Simulation summary

With r2SCAN on HSE06 geometries, we obtain for the Al–H complex (Al_Si–H_i) in hafnon (hafnium silicate) (charge -1, spin 1/2, about C1 symmetry, nucleus: O with 1 Al at 1.74 Å and 2 Hf at 2.04 to 2.15 Å, 2.13 Å from the atom with the most spin) (remark: this charge is never the stable one; in a test radical the isotropic part was over 25% off the all-electron value) an isotropic ¹⁷O hyperfine coupling a of -41.5 MHz and an axial ¹⁷O hyperfine coupling b (A∥ = a + 2b) of -9.76 MHz.
Calculations on the dissociation of adsorbed SiH2I2 into adsorbed SiHI2 and H on the Cl-covered, Si-terminated NbSi2(10-12) surface (9.1 Cl nm⁻²) (1.53 nm² cell) with harmonic transition-state theory on optB88-vdW//rev-vdW-DF2 (remark: the same calculation in rev-vdW-DF2 missed its lab check on clean surfaces' barriers; the surface itself rearranges; the layer rearranges into a lower form than its reference; it may split as it lands; the layer has a lower arrangement that the search missed; counts from the reactant's rearranged layer; the top may be too high, as its layer is in a higher form than the reactant's; the search may have missed a lower arrangement of the layer; may include a further rebuilding of the surface) yield a log10 of the forward rate constant in s⁻¹ (200 °C) of -5.7, a log10 of the forward rate constant in s⁻¹ (300 °C) of -2.4 and a log10 of the forward rate constant in s⁻¹ (400 °C) of 0.0.
With DFT (r2SCAN), we obtain for an In atom (bonded to 5 O; 3.97 Å from the defect) at an O vacancy holding one H (charge -1; as H on metal; the missing O was bonded to 1 In, 1 Ga and 2 Zn; nearest metals In at 2.0 Å, Zn at 2.0 Å, Zn at 2.1 Å, Ga at 2.2 Å and Zn at 3.4 Å) in amorphous multicomponent oxide with In, Ga and Zn cations in a mole ratio of 1:1:2 (remark: not checked against measurements; a learned potential made the glass; metals trap two of the electrons, and in HSE06 such forms are almost never as stable as charge +1; without the cell's charged background, about 0.2 eV higher per unit of positive charge; with the core hole its sign may differ) an initial-state In 1s binding-energy shift (relative to its element's mean in the defect-free film) of -0.08 eV and an initial-state In 1s binding-energy shift (relative to the same atom without the defect) of 0.03 eV.
Calculations on a surface N atom (bonded to 3 Ga, and to Ga of the adsorbate; 1.7 Å below the adsorbate-free surface's top heavy atom) beside the adsorbed product of the step N-GaMe2* + NH3 → N-GaMe(NH2)* + CH4 (earlier: GaMe3 binds at N-H and loses Me as CH4) on GaN(10-10) with 1 ML of NH2 on Ga and 1 ML of H on N (1 ML = one per top-layer atom of that element) (coverage 1.01 per nm²) with HSE06 ΔSCF on r2SCAN+rVV10 geometries (remark: its lab check passed, but had no case like this; the product may have lower forms) yield a core-level N 1s binding energy (from the vacuum level of the adsorbate-free surface, calibrated to one measured line) of 401.25 eV and a core-level N 1s binding-energy shift (relative to the substrate's own line) of 0.07 eV.
With rev-vdW-DF2, we obtain for the band of the symmetric N-H stretch of weakly hydrogen-bonded NH2 bonded to Si (one mode per cell) at the reacting site after the step N-H* + N-HfCl3* → (N)2HfCl2* + HCl (earlier: HfCl4 binds at N-H and loses Cl as HCl) on β-Si3N4(0001) with 6.0 NH2 and 6.0 NH per nm² (1.5 nm² cell) (remark: the product may have lower forms) a mean length of the stretching bonds of 1.017 Å.
With DFT (r2SCAN), we obtain for an O atom (bonded to 3 Ga at 1.87 to 2.02 Å) in a-InGaO (In:Ga = 1:5) (defect-free, quenched sample 7) (remark: such values missed their lab check; a learned potential made the glass) a quadrupole coupling C_Q of ¹⁷O of 6.71 MHz and a field-gradient asymmetry η of 0.26.
Calculations on the gas-phase reaction InMe2(NiPr2) → InMe2(NHiPr) + propene with ωB97M-V//PBE0-D3(BJ) (remark: not checked against measurements) yield a Gibbs energy of reaction at 298 K and 1 bar of 6 kJ/mol.
With hybrid DFT (HSE06), we obtain for the S–Sb complex (S_Ge–Sb_Ge) in Ge (germanium) (in its lowest form at each charge) a change in formation energy at a hydrostatic volume change of -1.5% (charge +1, Fermi level at the valence band top) of 78 meV, a change in formation energy at a hydrostatic volume change of +1.5% (charge +1, Fermi level at the valence band top) of -79 meV, a change in formation energy at -2% biaxial strain in the (001) plane in the most favourable orientation (charge +1, Fermi level at the valence band top) of 208 meV, a change in formation energy at +2% biaxial strain in the (001) plane in the most favourable orientation (charge +1, Fermi level at the valence band top) of 16 meV, a change in formation energy at -1% strain under uniaxial stress along [110] in the most favourable orientation (charge +1, Fermi level at the valence band top) of 58 meV and a change in formation energy at +1% strain under uniaxial stress along [110] in the most favourable orientation (charge +1, Fermi level at the valence band top) of -34 meV.
Calculations on an O atom (bonded to 3 Ga; 3.09 Å from the defect) at an O vacancy (charge +2; the missing O was bonded to 3 Ga; nearest metals Ga at 2.4 Å, Ga at 2.5 Å, Ga at 2.7 Å, Ga at 3.1 Å and Ga at 3.7 Å) in amorphous Ga2O3 with DFT (r2SCAN) (remark: such values missed their lab check; a learned potential made the glass; includes a lasting rearrangement of the glass) yield a quadrupole coupling C_Q of ¹⁷O of 6.56 MHz and a field-gradient asymmetry η of 0.28.
Calculations on In diffusion along the coincidence interface of Cu(111) with Ru(0001) (matched at 13:12 surface cells, rotated by 16.1°, Ru strained by -2.7% and -2.7%) with DFT-PBEsol (remark: the same calculation in r2SCAN missed its lab check; an idealized interface) yield a segregation energy from its most stable site in bulk Cu (negative if bound) of -0.30 eV.
Calculations on diffusion of the pair of substitutional Mn and a vacancy on Ni sites in bulk MnP-type NiSi with DFT (r2SCAN) (remark: not checked against measurements) yield a migration barrier of 2.46 eV.
Calculations on the reaction CH3CH2OH* → CH3CH2O* + H* on Rh(111) precovered with 3.0 CH2CHCH2 per nm² (1.01 nm² cell) with rev-vdW-DF2 (remark: this method missed its lab check on clean surfaces' barriers; it binds differently on the clean surface) yield an energy of the transition state less that on the clean surface, both relative to the gas of 0.01 eV.